When the (010) surface of Sc2Ti3Si4 (Pnma) is calculated with r2SCAN meta-GGA, the surface energy is 1.73 J/m2.
When B incorporated on the Sb sublattice in Sr5Sb2O2 (Ima2) is calculated with r2SCAN+rVV10, against HSE06's band edges, the defect's donor level, below the conduction-band bottom is 0.70 eV, the defect's acceptor level, above the valence-band top is 1.29 eV and the defect's deepest level, from the nearer band edge is 0.70 eV.
We ran r2SCAN meta-GGA on GdCoSn2 (Cmcm) and found that its energy of the cheapest swap of two unlike atoms is 2.03 eV.
We ran r2SCAN+rVV10 on In2MgCu2S5 (Cm) and found that its calculated band gap is 0.43 eV.
We ran r2SCAN+rVV10 on VNa2F5 (P21/c) and found that its formation energy is -3.21 eV/atom.
When Ga2La4O (I4/mmm) is calculated with r2SCAN+rVV10, the share of the equilibrium shape on {001} is 16.5 %.
When Hg3SeS2 (C2) is calculated with r2SCAN+rVV10, the bulk modulus is 25 GPa.
We ran the study of a defect (r2SCAN, along one configuration coordinate) on As on Si's site in MgCdSi2P4 (I-4) and found that its width of the defect's emission band at half its height, at 300 K is 0.27 eV and its defect's Huang-Rhys factor is 5.8.
We ran r2SCAN+U on V5CaO7 (P21) and found that its shear modulus is 88 GPa and its Young's modulus is 227 GPa.
When Zn2AgBO4 (I-42m) is calculated with r2SCAN meta-GGA, the calculated least direct gap is 1.84 eV.
We ran HSE06+D3 on LaSnO (P4/nmm) and found that its net magnetic moment is 0.00 μB/atom.
We ran r2SCAN meta-GGA on Cu3AsS4 (I-42m) and found that its net magnetic moment is 0.00 μB/atom.